First-principles data

At the r2SCAN level, lead substituting for barium in rhombohedral barium titanate (space group R3m, No. 160) shows a net atomic charge of Pb from Bader analysis, defect charge state +2 of 1.90 e and a net atomic charge of Pb from Bader analysis, defect charge state 0 of 1.43 e.